Calculated properties

According to the study of a defect (r2SCAN+rVV10, against HSE06's band edges), a Si_As center in AsS2 (P21, no. 4) has a defect formation energy E_f (EF at midgap, most favorable chemical potentials) of 1.60 eV.
At the the study of a defect (r2SCAN, against HSE06's band edges) level, a Si_Ge center in wollastonite-type calcium metagermanate shows a defect formation energy E_f (EF at midgap, most favorable chemical potentials) of -0.20 eV.
At the the study of a defect (r2SCAN+rVV10, against HSE06's band edges) level, a Cu_i center in MgCd2Te3 (Cc, no. 9) shows a defect formation energy E_f (EF at midgap, most favorable chemical potentials) of 1.09 eV and an interstitial formation energy at mid-gap (elemental reference) of 1.09 eV.
According to the study of a defect (r2SCAN+rVV10, against HSE06's band edges), an Al_i center in MgCd3Te4 (P-43m, no. 215) has a defect formation energy E_f (EF at midgap, most favorable chemical potentials) of 1.94 eV and an interstitial formation energy at mid-gap (elemental reference) of 1.94 eV.
According to the study of a defect (r2SCAN, against HSE06's band edges), interstitial N in Zn2SiO4 (Pbca) has a defect formation energy E_f (EF at midgap, most favorable chemical potentials) of 4.93 eV and an interstitial formation energy at mid-gap (elemental reference) of 3.90 eV.
According to the study of a defect (r2SCAN, against HSE06's band edges), a Cu_i center in hexagonal tungsten bronze-type aluminum fluoride has a defect formation energy E_f (EF at midgap, most favorable chemical potentials) of 2.10 eV and an interstitial formation energy at mid-gap (elemental reference) of 2.10 eV.
According to the study of a defect (r2SCAN, against HSE06's band edges), a Ni_i center in wurtzite zinc oxide (P63mc, no. 186) has a defect formation energy E_f (EF at midgap, most favorable chemical potentials) of 1.53 eV and an interstitial formation energy at mid-gap (elemental reference) of 1.53 eV.
According to the study of a defect (r2SCAN, against HSE06's band edges), a H_i center in Ca2ZrO4 (Pbam, no. 55) has a defect formation energy E_f (EF at midgap, most favorable chemical potentials) of 0.94 eV.
At the the study of a defect (r2SCAN, against HSE06's band edges) level, Cr on Si's site in SiO2 (Ibam) shows a defect formation energy E_f (EF at midgap, most favorable chemical potentials) of 1.42 eV.
At the the study of a defect (r2SCAN+rVV10, against HSE06's band edges) level, a Cr_Sb center in BiSb7Te12 (C2/m, no. 12) shows a defect formation energy E_f (EF at midgap, most favorable chemical potentials) of 0.25 eV.
According to the study of a defect (r2SCAN, against HSE06's band edges), interstitial Se in Cu2Al2TeS3 (C2) has a defect formation energy E_f (EF at midgap, most favorable chemical potentials) of 2.61 eV and an interstitial formation energy at mid-gap (elemental reference) of 1.93 eV.
At the the study of a defect (r2SCAN, against HSE06's band edges) level, a C_i center in Hg2Ge2AsP3 (C2, no. 5) shows a defect formation energy E_f (EF at midgap, most favorable chemical potentials) of 3.75 eV and an interstitial formation energy at mid-gap (elemental reference) of 3.75 eV.
According to the study of a defect (r2SCAN, against HSE06's band edges), an Ir_Zr center in zirconium tungstate (ZrW2O8) (P213, no. 198) has a defect formation energy E_f (EF at midgap, most favorable chemical potentials) of 1.73 eV.
According to the study of a defect (r2SCAN, against HSE06's band edges, with one trapped carrier's self-interaction removed), interstitial Zn in orthorhombic ZnGeN2 (Pna21) has a defect formation energy E_f (EF at midgap, most favorable chemical potentials) of 3.64 eV and an interstitial formation energy at mid-gap (elemental reference) of 3.64 eV.
At the the study of a defect (r2SCAN+rVV10, against HSE06's band edges) level, a Bi_Se center in W3MoSe8 (P-6m2, no. 187) shows a defect formation energy E_f (EF at midgap, most favorable chemical potentials) of 0.96 eV.
According to the study of a defect (r2SCAN, against HSE06's band edges), a N_i center in Zn2TaN3 (Cmc21, no. 36) has a defect formation energy E_f (EF at midgap, most favorable chemical potentials) of 3.22 eV and an interstitial formation energy at mid-gap (elemental reference) of 2.67 eV.